Computed values

Within PBE0-D3(BJ)/SMD//B3LYP-D4, the aqueous cleavage of the Ge-N bond of Ge(OH)3-NHGeH3 (a cluster model of germanium oxynitride) by HCl (3 further explicit waters, etchant at 1 mol/L, its parts already together, associative path) (remark: this method missed its lab check) is found to have a Gibbs free energy barrier at 25 °C (largest rise from the reactants or any preceding minimum) of 42.4 kJ mol⁻¹ and a lg(k/s⁻¹) per bond from Eyring theory at 25 °C and c(preassociated etchant) = 1 mol/L of 5.4.
Within ωB97M-V/C-PCM//B3LYP-D4, the aqueous cleavage of the Si-O bond of Si(OH)2(O⁻)-OSiH3 (a cluster model of SiO2 in an alkali) by H3PO4 (3 further explicit waters, etchant at 1 mol/L, an alternative to the lowest path found, associative path) (remark: this method missed its lab check) is found to have a Gibbs free energy barrier at 25 °C (largest rise from the reactants or any preceding minimum) of 71.6 kJ mol⁻¹.
Within r²SCAN-D4/SMD//B3LYP-D4, the aqueous cleavage of the Sn-O bond of Sn(OH)3-OSn(OH)2CH3 (a cluster model of a tin-oxo resist) by H3PO4 (3 further explicit waters, etchant at 1 mol/L, a path on which the metal first binds the new group) (remark: this method missed its lab check; rough, as its top isn't a saddle; the metal has fewer neighbors than in many solids, so may react far more easily than its film; the metal may hold too few waters; ωB97M-V's barriers on metals are below measured ones; forms with a further bridge, which can be much lower, were left out) is found to have a Gibbs free energy barrier at 25 °C (largest rise from the reactants or any preceding minimum) of 51.0 kJ mol⁻¹ and a log10 of the Eyring rate constant per bond (s⁻¹) at 25 °C and 1 M etchant of 3.9.
Within PBE0-D3(BJ)/SMD//B3LYP-D4, the aqueous cleavage of the Si-N bond of Si(OSi(OH)3)(OH)2-NHSiH3 (a cluster model of nitride with silica on it) by HF2⁻ (3 further explicit waters, etchant at 1 mol/L, an alternative to the lowest path found, associative path) (remark: this method missed its lab check; ωB97M-V's Si-N barriers are far below those from measured etch rates) is found to have a Gibbs free energy barrier at 25 °C (largest rise from the reactants or any preceding minimum) of 43.7 kJ mol⁻¹.
Within LC-ωPBE-D3(BJ)/SMD//B3LYP-D4, the aqueous cleavage of the Si-N bond of Si(OSiH3)2(OH)-NHSiH3 (a cluster model of silicon oxynitride) by HF2⁻ (3 further explicit waters, etchant at 1 mol/L, associative path) (remark: this method missed its lab check; a lower path may exist; ωB97M-V's Si-N barriers are far below those from measured etch rates) is found to have a Gibbs free energy barrier at 25 °C (largest rise from the reactants or any preceding minimum) of 64.2 kJ mol⁻¹ and a log10 of the Eyring rate constant per bond (s⁻¹) at 25 °C and 1 M etchant of 1.5.
Within r²SCAN-D4/SMD//B3LYP-D4, the aqueous cleavage of the Si-H bond of Si(AsH2)(SiH3)(OH)-H (a cluster model of silicon with arsenic) by water (3 further explicit waters, in pure water, an alternative to the lowest path found, associative path) (remark: this method missed its lab check) is found to have a Gibbs free energy barrier at 25 °C (largest rise from the reactants or any preceding minimum) of 92.8 kJ mol⁻¹.
the aqueous oxidation of the Ga-Sb bond of Ga(OH)2(H2O)-SbH2 (a cluster model of GaSb) by H2O2 (3 further explicit waters, etchant at 1 mol/L, an alternative to the lowest path found, multistep oxidation) was studied in PBE0-D3(BJ)/SMD//B3LYP-D4 (remark: this method missed its lab check; a closed shell was kept, though an open one is lower; the metal has fewer neighbors than in many solids, so may react far more easily than its film; the metal may hold too few waters; ωB97M-V's barriers on metals are below measured ones), where its Gibbs free energy barrier at 25 °C (largest rise from the reactants or any preceding minimum) equals 98.9 kJ mol⁻¹.
Within LC-ωPBE-D3(BJ)/SMD//B3LYP-D4, the aqueous cleavage of the Si-O bond of Si(CH3)3-OSiH3 (a cluster model of a low-k organosilicate) by F⁻ (3 further explicit waters, etchant at 1 mol/L, associative path) (remark: this method missed its lab check) is found to have a Gibbs free energy barrier at 25 °C (largest rise from the reactants or any preceding minimum) of 97.0 kJ mol⁻¹ and a log10 of the Eyring rate constant per bond (s⁻¹) at 25 °C and 1 M etchant of -4.2.
Within ωB97M-V/SMD//B3LYP-D4, the aqueous oxidation of the Ge-Si bond of Ge(OSiH3)2(SiH3)-SiH3 (a cluster model of SiGe under its native oxide) by HO2⁻ (3 further explicit waters, etchant at 1 mol/L, an alternative to the lowest path found, multistep oxidation) (remark: this method missed its lab check; rough, as a constrained structure stands in for a saddle; ωB97M-V's barriers for Ge and SiGe are far above those from measured etch rates) is found to have a Gibbs free energy barrier at 25 °C (largest rise from the reactants or any preceding minimum) of 38.1 kJ mol⁻¹.
Within ωB97M-V/C-PCM//B3LYP-D4, bond-breaking attack by aqueous HF, with H₃O⁺ present, on the Y–O bond of the Y-silicate model cluster Y(OH)₂(H₂O)–OSi(OH)₃ (3 further explicit waters, etchant at 1 mol/L, its parts already together, a path on which the metal first binds the new group) (remark: this method missed its lab check; the metal has fewer neighbors than in many solids, so may react far more easily than its film; the metal may hold too few waters; ωB97M-V's barriers on metals are below measured ones; forms with a further bridge, which can be much lower, were left out) is found to have a Gibbs free energy barrier at 25 °C (largest rise from the reactants or any preceding minimum) of 72.7 kJ mol⁻¹ and a lg(k/s⁻¹) per bond from Eyring theory at 25 °C and c(preassociated etchant) = 1 mol/L of 0.1.
Within PBE0-D3(BJ)/SMD//B3LYP-D4, Ge-H bond cleavage in Ge(SiH₃)₃-H (a cluster model of SiGe) by F⁻ in aqueous solution (3 further explicit waters, etchant at 1 mol/L, direct path with no adduct) (remark: this method missed its lab check; a lower path may exist; ωB97M-V's barriers for Ge and SiGe are far above those from measured etch rates) is found to have a Gibbs free energy barrier at 25 °C (largest rise from the reactants or any preceding minimum) of 186.3 kJ mol⁻¹ and a log10 of the Eyring rate constant per bond (s⁻¹) at 25 °C and 1 M etchant of -19.8.
the rupture of the Si–N bond of Si(NH₂)₃-NH₂ (a model cluster for silicon nitride) by a water molecule with the aid of the F⁻ anion in aqueous solution (3 further explicit waters, etchant at 1 mol/L, an alternative to the lowest path found, associative path) was studied in ωB97M-V/SMD//B3LYP-D4 (remark: this method missed its lab check; ωB97M-V's Si-N barriers are far below those from measured etch rates), where its Gibbs free energy barrier at 25 °C (largest rise from the reactants or any preceding minimum) equals 100.4 kJ mol⁻¹.
In–O bond cleavage by F⁻ in the indium silicate cluster model In(OH)₂(H₂O)-OSi(OH)₃ in aqueous solution (3 further explicit waters, etchant at 1 mol/L, a path on which the metal first binds the new group) was studied in LC-ωPBE-D3(BJ)/SMD//B3LYP-D4 (remark: this method missed its lab check; the metal has fewer neighbors than in many solids, so may react far more easily than its film; the metal may hold too few waters; ωB97M-V's barriers on metals are below measured ones; forms with a further bridge, which can be much lower, were left out), where its Gibbs free energy barrier at 25 °C (largest rise from the reactants or any preceding minimum) equals 31.2 kJ mol⁻¹ and its log10 of the Eyring rate constant per bond (s⁻¹) at 25 °C and 1 M etchant equals 7.3.
Within ωB97M-V/SMD//B3LYP-D4, the wet-etch step in which HF in water breaks the B-N bond of the SiBN cluster model B(OH)₂-NHSiH₃ (3 further explicit waters, etchant at 1 mol/L, an alternative to the lowest path found, associative path) (remark: this method missed its lab check) is found to have a Gibbs free energy barrier at 25 °C (largest rise from the reactants or any preceding minimum) of 75.9 kJ mol⁻¹.
the aqueous cleavage of the Si-O bond of Si(C2H5)(OH)2-OSiH3 (a cluster model of a low-k film or a silane's monolayer) by F⁻ (3 further explicit waters, etchant at 1 mol/L, associative path) was studied in LC-ωPBE-D3(BJ)/SMD//B3LYP-D4 (remark: this method missed its lab check), where its Gibbs free energy barrier at 25 °C (largest rise from the reactants or any preceding minimum) equals 78.8 kJ mol⁻¹ and its log10 of the Eyring rate constant per bond (s⁻¹) at 25 °C and 1 M etchant equals -1.0.
the aqueous cleavage of the Si-O bond of Si(OSiH3)2(CH3)-OSiH3 (a cluster model of a low-k organosilicate) by water (helped by F⁻) (3 further explicit waters, etchant at 1 mol/L, associative path) was studied in ωB97M-V/C-PCM//B3LYP-D4 (remark: this method missed its lab check), where its Gibbs free energy barrier at 25 °C (largest rise from the reactants or any preceding minimum) equals 97.4 kJ mol⁻¹ and its log10 of the Eyring rate constant per bond (s⁻¹) at 25 °C and 1 M etchant equals -4.3.